Computed values

Calculations on LiYCl₂ (space group P6₃/mmc) with r2SCAN+rVV10 yield an E_form of -1.84 eV/atom.